MgLa2ZrO6 [R-3], +1.5% biaxial strain in the (0001) plane, other dimensions held | M06-HF | calculated E_gap: 13.1 eV
Mg₂Zn₃SSe₄ [R3m], +1.5% (10-10) biaxial strain | r²SCAN | calculated E_gap: 2.0 eV